First-principles data

α-germanium selenide in Pnma, #62, B at an interstitial site (B_i); DD-RSH-CAM (remark: this charge state isn't settled); nearest-neighbour distance dNN of B (neighbour: Se), charge +3 2.08 Å; nearest-neighbour distance dNN of B (neighbour: Se), charge +1 2.04 Å; nearest-neighbour distance dNN of B (neighbour: Se), charge 0 2.05 Å
antimonselite (antimony triselenide), B at the Sb position (BSb), 4c Wyckoff site, 6 Se neighbors, mean distance 2.95 Å; r2SCAN+rVV10; nearest-neighbour distance dNN of B (neighbour: Se), charge 0 1.96 Å; off-center displacement of B (charge state 0) 1.31 Å; nearest-neighbour distance dNN of B (neighbour: Se), charge -2 1.93 Å; off-center displacement of B (charge state -2) 1.77 Å